Calculated properties

## R-3m PdCoO2(01-12) on Fddd SrN6(011)
r2SCAN+rVV10 with HSE06 band edges results
remark: this method failed a lab check: a barrier's change between two metals on one substrate
electron barrier: 2.66 eV
hole barrier: 2.25 eV

## Sr4P2O(001)/CaO(100)
r2SCAN+rVV10 with HSE06 band edges results
valence offset (film less substrate): 2.49 eV
conduction offset (film less substrate): -0.91 eV